transition-state theory on optB88-vdW//r2SCAN+rVV10 predicts that the reaction W(CO)6 → W(CO)5* + CO* at a full inhibitor layer of butanethiol (bound by BuSH → C4H9S* + ½ H2; 6.1 per nm²) on bare (110) face of tungsten (1.48 nm² cell, gas at 10 Pa) (remark: not checked against measurements; from a constrained structure, not a true saddle; other bonds change too; the inhibitors move aside, over an unknown barrier; the top may be a constrained point on the way into the layer; with estimated vibrations) has a log10(k/s⁻¹) from the adsorbed state at 250 °C of -45.8.
ωB97M-V//r2SCAN+rVV10 predicts that the reaction O-H* + HfCl4 → O-HfCl3* + HCl at a full inhibitor layer of (dimethylamino)dimethyl(octyl)silane (bound by SiMe2(nOct)(NMe2) + H* → SiC10H23* + C2H7N; 2.8 per nm²), less one molecule per cell, on amorphous SiO₂ surface with an OH density of 4.1 nm⁻² (1.45 nm² cell) (remark: not checked against measurements; one patch of a glass that a learned potential made; the reference layer relaxed to a lower form; the slab has a lower form) has a reaction energy with the products still adsorbed, referenced to the separated reactants of -0.33 eV.
ωB97M-V//r2SCAN+rVV10 gives the reaction SiH3(nBu) → SiH2(nBu)* + H* (with one of the surface's OH pulled off it and onto the Si in the product's settled form, so that the unit has no bond to the surface; SiH3(nBu) = butylsilane) on amorphous HfO₂ surface with an OH density of 6.7 nm⁻² (1.19 nm² cell) (remark: r2SCAN+rVV10 missed its lab check on barriers; one patch of a glass that a learned potential made) an activation barrier relative to the adsorbed state of 1.00 eV and an apparent barrier (transition state vs. separated reactants) of 0.06 eV.
rev-vdW-DF2//r2SCAN+rVV10 gives the reaction C5H9O2* + H2 → tBuCOOH + H* at a full inhibitor layer of pivalic acid (bound by tBuCOOH → C5H9O2* + ½ H2; 3.8 per nm²) on bare (0001) face of ruthenium (1.57 nm² cell) (remark: r2SCAN+rVV10 missed its lab check on layers' densities and losses) an apparent barrier (transition state vs. separated reactants) of 0.19 eV, a reaction energy with the products still adsorbed, referenced to the separated reactants of -0.24 eV, a reaction energy including product desorption, relative to the separated reactants of 0.61 eV and a desorption energy of the gaseous by-product of 0.84 eV.
optB88-vdW//r2SCAN+rVV10 predicts that Mo(CO)6 adsorbed on a full inhibitor layer of 1-octanethiol (bound by OctSH → C8H17S* + ½ H2; 5.6 per nm²), less one molecule per cell, on bare TiN(100) (1.78 nm² cell) (remark: not checked against measurements; its electronic state is in doubt; the reference layer relaxed to a lower form) has an energy change on adsorption of the intact molecule (negative if bound) of -0.65 eV.
r2SCAN+rVV10 predicts that the reaction HfCl4 → HfCl3* + Cl* at a full inhibitor layer of butanethiol (bound by BuSH → C4H9S* + ½ H2; 5.9 per nm²) on bare Cu(100) (1.01 nm² cell) (remark: an inhibitor lifts off the surface, over an unknown barrier; includes a rearrangement of the surface; the inhibitors move aside, over an unknown barrier) has a Bader net atomic charge of the reacting Cu at the saddle point of 0.17 e, a Bader net atomic charge of the reacting Hf at the saddle point of 2.33 e and a Bader net atomic charge of the reacting Cl at the saddle point of -0.62 e.